Simulation summary

- CO2Ti3 (Fddd), slab: large: RPBE adsorption energy of F by RPBE -2.047 eV
- Ba7Zn8Hf(CO3)8F16 (P1): r2SCAN meta-GGA formation energy -2.5 eV/atom
- CuPt-type AgPt: r2SCAN meta-GGA volume 16 Å³/atom
- FeNb3Se10 (Pm): r²SCAN+rVV10 formation energy -0.7 eV/atom
- Ga4O8Si (C2/m), point defect Mg_i: the study of a defect (r²SCAN, against HSE06's band edges) defect's formation energy in mid-gap, under the growth that favours it -0.37 eV, interstitial's formation energy in mid-gap, from its element -3.33 eV
- Cd2MgTe3 (Cc): r²SCANh magnetic moment 0.0 μB/atom
- PdRh2Se4 (C2/m): r2SCAN meta-GGA magnetic moment 0.0 μB/atom
- Ni2Rh (Immm): r2SCAN meta-GGA largest atomic moment 0.93 μB, magnetisation 0.86 T, size of the spin polarisation at Fermi level 55 %, lead of parallel spins over the best other order 84 meV per magnetic atom